LDA gives P42/nmc tetragonal ZrO2 containing 6.25% indium and 6.25% niobium on the metal sites (fully relaxed, single Zr28In2Nb2O64 SQS) (remark: not checked against measurements) a shortest cell edge in the pseudocubic setting of 5.030 angstrom, an intermediate pseudocubic lattice constant of 5.033 angstrom and a max(a_pc, b_pc, c_pc) of 5.137 angstrom. HSE06 gives tetragonal P42/nmc ZrO2 with Co substituting 3.12% of the cation sites and charge-compensating vacancies on 1.56% of the O sites (fully relaxed, single Zr31CoO63 SQS) (remark: not checked against measurements) a shortest cell edge in the pseudocubic setting of 5.076 angstrom, an intermediate pseudocubic lattice constant of 5.076 angstrom and a max(a_pc, b_pc, c_pc) of 5.188 angstrom.